Calculated properties

| compound | system | theory | remark | thermochemical threshold energy at 0 K [eV] |
|---|---|---|---|---|
| the gas-phase ion-pair formation e⁻ + Cu(acac)(N2) → Cu(N2)⁺ + acac⁻ + e⁻ | acac: acetylacetonato | r²SCAN-D4//ωB97X-D3(BJ) | not checked against measurements | 8.84 |